Calculated properties

Experiment gives unstrained SiO2 (amorphous, fused silica) a band gap of 8.7 eV. At the HSE level, monoclinic SiO2 [No. 14] ((100) in-plane biaxial strain of +0.75%) shows a calculated E_gap of 7.47 eV.